DFT results

When a pair made of interstitial N and a Fe atom occupying a Ga lattice site in wurtzite gallium nitride (P63mc) (overall spin moment 3 μB when the defect charge is +1, 4 μB when it is 0, metastable arrangement when it is +1) is calculated with DD-r2SCAN (remark: may be a broken-symmetry spin state; such values missed their lab check), the emission linewidth at 0 K for electron capture by the +1 charge state is 0.46 eV and the FWHM at 0 K of the luminescence from hole capture by a centre of charge 0 is 0.45 eV.
When an O atom (bonded to 2 Ga and 1 Zn; 3.84 Å from the defect) at interstitial H (charge +1; as a hydroxyl; nearest metals Ga at 2.4 Å, Zn at 2.5 Å, Ga at 2.8 Å, Zn at 2.9 Å and Ga at 3.1 Å) in a-In–Ga–Zn–O with cation ratio In:Ga:Zn = 3:2:1 is calculated with DFT (r2SCAN) (remark: not checked against measurements; a learned potential made the glass; without the cell's charged background, about 0.2 eV higher per unit of positive charge; with the core hole its sign may differ), the ΔE_B(O 1s, initial state) with respect to the pristine-film O average is 0.39 eV and the O 1s binding energy shift in the initial-state approximation, relative to the same atom without the defect is 0.10 eV.
When a surface Al atom (bonded to 3 N and F; 1.8 Å below the adsorbate-free surface's top heavy atom; one of 2 alike) beside intact adsorbed PH3 on partially F-terminated AlN(0001) (three F to every four top Al atoms) (at a coverage of 1.00/nm²) is calculated with r2SCAN ΔSCF on r2SCAN+rVV10 geometries (remark: its lab check passed, but had no case like this; the slab has an unscreened polarization field; the slab's own field lowers the top's lines by roughly 0.55 eV against the substrate's; a bond of the surface opens), the Al 2p3/2 CLS relative to the substrate component is 0.91 eV and the initial-state part of BE(Al 2p3/2) − BE(substrate Al 2p3/2) is 0.63 eV.
We ran detailed balance with unit sticking on optB88-vdW//rev-vdW-DF2 on NH3 adsorbed on Al-terminated NiAl(100) (remark: the same calculation in rev-vdW-DF2 missed its lab check on binding energies) and found that its log10 k_des (s⁻¹) at 200 °C is 2.4, its log10 k_des (s⁻¹) at 300 °C is 4.6 and its log10 k_des (s⁻¹) at 400 °C is 6.1.